Formula	Case	Functional	Remark	s contribution to the local spin moment in the PAW sphere [electrons]
InGaZnO4 in the amorphous phase	H atom (neighbours Zn at 1.65 Å (which has 3 O), In at 2.02 Å (5 O); nearest O at 2.51 and 2.53 Å; H at 1.91 Å) with the most spin in its sphere at an O vacancy holding two H (charge +1; as two H on metals; the missing O was bonded to 3 In and 1 Zn; nearest metals Zn at 1.7 Å, In at 2.3 Å, In at 2.3 Å, In at 2.5 Å and Zn at 3.0 Å)	r2SCAN meta-GGA	a learned potential made the glass; the structure isn't a minimum in HSE06; this form is never the stable one in HSE06	0.163